compound	symmetry	case	method	electron affinity [eV]	expt.
InGaTe2	-	neutral Te vacancy (next to 3 Ga) in a sheet, 36-atom cell	PBE+D4	4.68	-
Cd5S2SeTe2	R3m	(11-20) surface, 6.5 Å film	GGA-PBE	3.72	-
HfSnS4	-	sheet	RPBE	6.15	-
4H-tin(IV) sulfide	-	nanosheet, 2-layer slab	SCAN	5.32	SnS2 (P-3m1): electron affinity 4.16 eV (single crystal, 300 K, slight surface contamination, possible band bending, XPS and IPES)
beta-digallium triselenide	-	(0 1 0)-oriented surface, d$_{slab}$ = 6.0 Å	DFT-LDA	4.34	-
galena (lead sulphide)	Fm$\bar{3}$m	(1 1 0)-oriented surface, d$_{slab}$ = 12.5 Å	MS2	3.46	PbS (Fm-3m): electron affinity 4.6 eV (300 K)
zinc-blende GaAs	F-43m	(110) surface, 4.0 Å film	GGA-PBEsol	3.74	electron affinity 4.07 eV (single crystal, (110) face, photoelectric threshold minus gap)
trigonal Cd$_{2}$PCl	P3m1	(11$\bar{2}$0)-oriented surface, d$_{slab}$ = 6.4 Å	r2SCAN meta-GGA	4.10	-